SiO2 (amorphous, 4.1 surface F per nm²), N atom (bonded to 2 C and Mo, and to Si of the surface) of intact adsorbed Mo(NtBu)2(NMe2)2, adsorbed at a surface density of 0.69 × 10¹⁴ per cm² by HSE06 ΔSCF on r2SCAN+rVV10 geometries (remark: not checked against measurements; one small patch, and a learned potential made the glass; the surface is metastable, as it has a lower form) -> N 1s CLS relative to N bonded to 2 C and one Mo in free bis(tert-butylimido)bis(dimethylamido)molybdenum 1.93 eV
the reaction W(CH3)6* → W(CH3)5* + CH3* on Si-terminated tetragonal WSi2(112) precovered with 4.8 CH3 per nm², 1.24 nm² cell by r2SCAN+rVV10//rev-vdW-DF2 (remark: the same calculation in rev-vdW-DF2 missed its lab check on clean surfaces' barriers; the layer rearranges into a higher form than its reference, and a lower one may exist) -> E_a from the adsorbed reactant 1.23 eV, TS energy vs. gas-phase reactant 0.85 eV, transition-state destabilization relative to the clean surface, both energies referenced to the gas (positive = less stable) 1.40 eV
polar orthorhombic (Pca21) Hf0.5Zr0.5O2 with Y on 12.5% of the cation sites and compensating vacancies on 3.12% of the O sites, 0% biaxial strain relative to the polar phase's (111) plane, lowest-energy orientation for this phase, one Hf14Zr14Y4O62 SQS cell by r2SCAN+rVV10 -> effective number of nearest neighbors of O 3.4, mean bond length of oxygen atoms 2.146 Å
amorphous Ga-Zn mixed oxide with a molar Ga-to-Zn ratio of 5:1, Ga atom (bonded to 5 O; 2.68 Å from the defect) at interstitial H (charge -1; as a hydroxyl; nearest metals Ga at 2.5 Å, Zn at 2.6 Å, Ga at 2.7 Å, Zn at 2.8 Å and Ga at 3.0 Å) by r2SCAN (remark: such values missed their lab check; a learned potential made the glass; metals trap two of the electrons) -> C_Q(⁷¹Ga) -18.6 MHz, EFG tensor asymmetry 0.72
water attack on the SiN_x model cluster SiF3-NHSiH3 in the aqueous phase with rupture of the Si–N bond, model with 2 extra explicit waters, reacting associatively in pure water by DLPNO-CCSD(T)/CBS//B3LYP-D4 plus ωB97M-V/SMD solvation (remark: this method missed its lab check; the change with temperature is unreliable; ωB97M-V's Si-N barriers are far below those from measured etch rates) -> per-bond log10 TST rate (rate in s⁻¹) in water alone at T = 80 °C 3.6, per-bond log10 TST rate (rate in s⁻¹) in water alone at T = 160 °C 3.8
o-HfO2 [Pca21], Si_{Hf}–Y_{Hf} complex, q = -1, point group C1 by HSE06 at r2SCAN's lattice -> average distance between the defect Si atom and 4 neighboring O atoms 1.691 Å
a Ge dangling bond (backed by two Ge and one O) near the interface of HfO2 on Ge(001), 0.4 Å into the Ge from interface 2, the lower (001) face of Ge against HfO2, total charge 0, reaction: Ge• + H2O → Ge-OH + H by r2SCAN (remark: one path at one site in one model; the start was held apart, and is no minimum; the released atom ends up bonded, not free; may include a change elsewhere in the stack; the path dips below its start; not checked against measurements) -> E_IS relative to neutral DB + H2O(g) -0.06 eV
HF attack on a ScCl2(H2O)-NHSc(OH)2(H2O) cluster representing ScN with Sc–N bond rupture in aqueous medium, 3 extra explicit H2O, [etchant] = 1 M, incoming ligand coordinates to the metal first by ωB97M-V/SMD//B3LYP-D4 (remark: this method missed its lab check; the metal has fewer neighbors than in many solids, so may react far more easily than its film; the metal may hold too few waters; ωB97M-V's barriers on metals are below measured ones; forms with a further bridge, which can be much lower, were left out) -> activation free energy at 25 °C (largest rise from the reactants or any earlier minimum) 71.9 kJ/mol, log10 of the per-bond transition state theory rate in s⁻¹ at 25 °C in 1 M etchant 0.2
ordered Ga0.875Al0.125As [F-43m], Rh_{Ga}, alloy with ordered site occupancy, 4a crystallographic site with 4 adjacent arsenic atoms, 2.46 Å away on average by DD-RSH-CAM (remark: spin-orbit coupling matters here, and is left out; less sure for a partly filled d or f shell; a charge may not be stable) -> ε(+/2+) − E_v 0.00 eV, E_c − ε(+/2+) 1.71 eV, ε(0/+) − E_v 0.59 eV, E_c − ε(0/+) 1.12 eV, ε(-/0) − E_v 0.82 eV, E_c − ε(-/0) 0.89 eV
Al diffusion along the Σ5(310)[001] STGB in fcc Rh by PBEsol (remark: the same calculation in r2SCAN missed its lab check; may depend on the cell's width) -> diffusion activation energy along [001], including any defect formation 2.29 eV, change in diffusion activation energy from bulk to boundary (direction of lowest activation energy) -1.52 eV, Q_gb,min − Q_bulk + E_seg -1.73 eV
amorphous In-Ga-Zn oxide (In:Ga:Zn = 1:3:6), In atom (bonded to 5 O; 3.50 Å from the defect) at an O vacancy (charge +2; the missing O was bonded to 1 Ga and 3 Zn; nearest metals Zn at 2.0 Å, Zn at 2.5 Å, Zn at 2.8 Å, Zn at 2.8 Å and Ga at 3.0 Å) by LAK on r2SCAN geometries (remark: such values missed their lab check, which had only other elements; a learned potential made the glass; includes a lasting rearrangement of the glass; the sign means little, as η is near 1) -> ¹¹⁵In quadrupolar coupling constant C_Q 247 MHz
initially bare α-Al2O3(1-102), after replacing 6.6 O per nm² by 2 Br each, 1.22 nm² cell by r2SCAN+rVV10 (remark: a rebuilt layer, which a real surface needn't reach) -> HOMO level of the slab's upper half relative to vacuum -7.13 eV, local LUMO energy in the slab's upper half (vacuum level as zero) -2.97 eV
non-crystalline Si3N4 with areal densities of 4.3 fluorine atoms/nm² and 4.3 NH groups/nm², etch step (*N)2SiF2 + ClF3(g) → (*N)SiF3 + *N(ClF2) (ClF3 breaking the Si-N back bond; once the site has reacted with 1 HF), site: Si, initial bonds: F 1.58 Å, F 1.58 Å, N 1.72 Å, N 1.74 Å, bond broken: 1.72 Å, cell area: 1.16 nm² by r2SCAN+rVV10 (remark: its edge-sharing tetrahedra may be unusually reactive; one patch of a glass that a learned potential made; one site of one small amorphous model; the surface is metastable, as it has a lower form) -> ZPE correction to ΔE_rxn (product relative to separated reactants) 0.04 eV
ordered In0.5Al0.5P [P-4m2], Cr_{Al} by r2SCAN with HSE06 band edges (remark: less sure for a partly filled d or f shell; a charge may not be stable; this method missed its lab check) -> ε(2-/-) − E_v 2.18 eV, E_c − ε(2-/-) 0.09 eV
InP, B_{In}–H_{i} complex, +1 charge state, C_3v configuration by HSE06 at r2SCAN's lattice -> H-P bond distance at the defect in the 64-site cell with one k-point 1.415 Å, average B–P bond length (3 bonds of the defect B, 64-site supercell, single k-point) 1.975 Å
amorphous mixed oxide of indium, gallium and zinc in the atomic proportions 1:3:2, O atom (bonded to 1 In, 1 Ga and 1 Zn; 3.07 Å from the defect) at interstitial H (charge +1; as a hydroxyl; nearest metals Zn at 2.5 Å, Zn at 2.5 Å, In at 2.6 Å, In at 2.7 Å and In at 2.8 Å) by r2SCAN (remark: not checked against measurements; a learned potential made the glass; without the cell's charged background, about 0.2 eV higher per unit of positive charge; with the core hole its sign may differ) -> initial-state O 1s core-level shift (CLS) from the mean O binding energy in the defect-free film -0.20 eV, ΔE_B(O 1s, initial state) with respect to the same site in the defect-free cell 0.11 eV
gaseous ZrHCl2, name: dichlorohydridozirconium by binary-encounter-Bethe (BEB) theory on G0W0 levels//ωB97X-D3(BJ) (remark: not checked against measurements) -> total electron ionization cross section at 70 eV 12.2 Å², total electron ionization cross section at 100 eV 11.6 Å², total electron ionization cross section at 200 eV 8.87 Å², total electron ionization cross section at 500 eV 5.06 Å², total electron ionization cross section at 1000 eV 3.03 Å²
AlTa2C [P63/mmc], diffusion of interstitial rhenium by r2SCAN (remark: not checked against measurements) -> E_m in the (001) plane 1.24 eV, upper bound on the migration barrier for three-dimensional diffusion 8.98 eV, dissolution energy of Re at the rate-limiting saddle point (reference: bulk rhenium) 3.43 eV
Si-Si bond of SiH(OH)-Si on an edge of an H-terminated ten-atom silicon cluster (a (100) surface model), oxidized by H2O2 in the presence of F⁻ in water, nonconcerted oxidation, 3 additional explicit H₂O, 1 M preformed etchant complex by LC-ωPBE-D3(BJ)/SMD//B3LYP-D4 (remark: this method missed its lab check) -> activation free energy at 25 °C (largest rise from the reactants or any earlier minimum) 79.2 kJ/mol, decadic logarithm of the Eyring–Polanyi rate per bond in s⁻¹ at 25 °C with the pre-formed etchant complex at 1 mol dm⁻³ -1.1
bare Cu(100), ordered monolayer of the carboxylic acid C7H5F9O2 (R-COOH → RCOO* + ½ H2, R = 1H,1H,2H,2H-perfluorohexyl), 3.16 molecules per nm², 1 per cell by r2SCAN+rVV10 on rev-vdW-DF2 geometries (remark: this kind of calculation missed its lab check; such changes were mostly too negative) -> work function shift ΔΦ on coating 0.64 eV
ruthenium interstitial in amorphous La2Hf2O7, net charge +3, Fermi energy at midgap, cell average over ground-state sites by PBEsol on r2SCAN geometries (remark: not checked against measurements; a learned potential made the glass; the glass settled further in some cells) -> solution energy relative to bulk Ru 3.87 eV, solution energy relative to an isolated Ru atom -3.90 eV
(La, Li) co-doped SrHfO3 perovskite (1 La and 1 Li on Sr sites per 8 f.u.), cell relaxed to zero stress, most favorable configuration found, in space group Pm, pseudocubic coordinate system with a ≤ b ≤ c by PBEsol (remark: the same calculation in r2SCAN+rVV10 missed its lab check) -> soft-mode frequency along the a axis 60 cm⁻¹, soft-mode frequency ω_s in the b direction 182 cm⁻¹, soft TO mode frequency for E ∥ c 231 cm⁻¹, a-axis soft-mode contribution normalized to the a-axis ionic dielectric constant 0.10, proportion of the ionic dielectric response along b arising from the soft phonon 0.16, soft-mode fraction of the ionic dielectric constant along c 0.13
gas-phase dissociation VCl3(OSiMe3) → VCl2(OSiMe3) + Cl by r2SCAN-D4//ωB97X-D3(BJ) (remark: not checked against measurements) -> bond dissociation energy at 0 K 3.57 eV
reaction Ir(EtCp)(cod)* + O* → Ir(EtCp)* + cyclo[CH(O)CH2CH2CHCHCH2CH2CH]* on Ir(211), cod: 1,5-cyclooctadiene by r2SCAN+rVV10//rev-vdW-DF2 (remark: the same calculation in rev-vdW-DF2 missed its lab check; an adsorbate's ring lies on the surface, and has nearly left its metal; the barrier may be far too high, as the path may not begin at the reactant's lowest pose; only an estimate, as no saddle converged) -> transition-state energy relative to the separately adsorbed reactants 2.92 eV
third transition state for Al–As bond cleavage in AlCl2(H2O)-AsH2 (AlAs cluster model) by H3PO4 in water, 3 further explicit waters, etchant at 1 mol/L, a path on which the metal first binds the new group; at this point: Al-As breaks by B3LYP-D4/C-PCM -> distance between the central Al and the leaving As 3.569 Å, imaginary frequency magnitude 32 cm⁻¹
H2O(a) → OH(a) + H(a) on Ru(0001) precovered with 1.3 1,5-COD/nm², 1.59 nm² cell, cod: 1,5-cyclooctadiene by optB88-vdW//rev-vdW-DF2 (remark: the same calculation in rev-vdW-DF2 missed its lab check on clean surfaces' barriers; the clean surface's cell may differ in width) -> transition-state destabilization relative to the clean surface, both energies referenced to the gas (positive = less stable) 0.00 eV
H-terminated Ge(111) with one H per top-layer Ge atom, reaction Ge-H* + ZnEt2 → Ge-ZnEt* + C2H6 (ligand exchange on a hydrogen-ended surface), A = 1.25 nm² per surface cell by r2SCAN+rVV10 -> change in activation energy on including ZPE, with the adsorbed state as the initial state -0.02 eV, zero-point energy correction to the transition-state energy relative to the separated reactants -0.01 eV, zero-point energy correction to the adsorption energy before reaction 0.01 eV, zero-point energy correction to the reaction energy from the separated reactants to the separated products 0.11 eV
NH3-assisted Si-N hydrolysis step in aqueous etching of SiCN (modeled by the Si(CH2SiH3)(OH)2-NHSiH3 cluster), with 3 extra explicit water molecules and 1 M etchant, via an associative route by LC-ωPBE-D3(BJ)/SMD//B3LYP-D4 (remark: this method missed its lab check; ωB97M-V's Si-N barriers are far below those from measured etch rates) -> activation free energy at 25 °C (largest rise from the reactants or any earlier minimum) 72.1 kJ/mol, log10 of the per-bond transition state theory rate in s⁻¹ at 25 °C in 1 M etchant 0.2
C [Fd-3m], Re_{C}, q = +1, spin state 2S = 2 by r2SCAN + T-matrix (remark: not checked against measurements; leaves out scattering by the defect's spin or reorientation) -> lowest phonon scattering resonance frequency (sharp or broad) from phase-shift analysis 4.6 THz
AlN, Al_{N}, charge state +4 by r2SCAN (remark: such values missed their lab check; metastable, as the same atoms form a lower defect) -> N 1s core-electron binding energy shift ΔCEBE referenced to defect-free bulk (initial-state model, mean of 2 atoms at a distance of 2.4 Å from the defect centre) 2.96 eV, N 1s core-electron binding energy shift ΔCEBE referenced to defect-free bulk (initial-state model, mean of 2 atoms at a distance of 2.5 Å from the defect centre) 2.94 eV, initial-state chemical shift of the nitrogen 1s binding energy for one atom 3.5 Å from the centre of the defect, referenced to the perfect lattice 2.12 eV, N 1s core-electron binding energy shift ΔCEBE referenced to defect-free bulk (initial-state model, mean of 2 atoms at a distance of 3.7 Å from the defect centre) 1.72 eV, initial-state chemical shift of the nitrogen 1s binding energy for one atom 3.9 Å from the centre of the defect, referenced to the perfect lattice 1.72 eV, initial-state chemical shift of the nitrogen 1s binding energy for one atom 4.4 Å from the centre of the defect, referenced to the perfect lattice 2.75 eV
amorphous In-Ga-Zn oxide (In:Ga:Zn = 4:1:1), In atom (bonded to 6 O at 2.05 to 2.53 Å), defect-free, quenched sample 5 by LAK on r2SCAN geometries (remark: such values missed their lab check, which had only other elements; a learned potential made the glass) -> ¹¹⁵In quadrupolar coupling constant C_Q 228 MHz
the gas-phase protolysis Pt(NH2)2F4 + NH3 → Pt(NH2)3F3 + HF by r2SCAN-D4//ωB97X-D3(BJ) (remark: the same calculation in ωB97M-V missed its lab check on transition metals' reaction enthalpies; spin-contaminated; a species has a lower, rearranged form) -> enthalpy change of the reaction at 298 K -52.4 kJ/mol